DFT results

crystal  system  method  remark  unpaired electrons (charge +2)  unpaired electrons (charge +1)  unpaired electrons (charge 0)  unpaired electrons (charge -1)
defect chalcopyrite Al₂HgSe₄  point defect Mn_Al, site 2c at 0 0.5 0.25  r2SCAN with HSE06 band edges  further charges may be stable  2  3  4  5